Computed values

1. LiSb [P4/mmm]: r2SCAN meta-GGA transparency bandwidth above the lowest plasmon energy 0.00 eV, width of the spectral range with hyperbolic behavior 1.66 eV, CIELAB chroma C*_ab 3, L* value 86, CIELAB red–green component -3, b* 2
2. cubic LiSbSn [F-43m]: r2SCAN meta-GGA transparency bandwidth above the lowest plasmon energy 0.00 eV, width of the spectral range with hyperbolic behavior 0.00 eV, CIELAB chroma C*_ab 1, L* value 96, CIELAB red–green component 0.00, b* 1